Calculated properties

## gaseous LaCl2(NiPr2)⁻, doublet, anion of: dichloro(diisopropylamido)lanthanum
ωB97X-D3(BJ) results
Hirshfeld charge on the La atom: 0.24 e
Hirshfeld charge on each Cl atom: -0.43 e
Hirshfeld charge on the diisopropylamido ligand: -0.39 e
Hirshfeld spin population on the La atom: 0.88
Hirshfeld spin population on each Cl atom: 0.01
Hirshfeld spin population on the diisopropylamido ligand: 0.09

## gaseous LaCp2Br⁻, doublet, anion of: bromobis(cyclopentadienyl)lanthanum
ωB97X-D3(BJ) results
Hirshfeld charge on the La atom: 0.29 e
Hirshfeld charge on each cyclopentadienyl ligand: -0.43 e
Hirshfeld charge on the Br atom: -0.43 e
Hirshfeld spin population on the La atom: 0.75
lowest Hirshfeld spin population on one cyclopentadienyl ligand: 0.11
highest Hirshfeld spin population on one cyclopentadienyl ligand: 0.12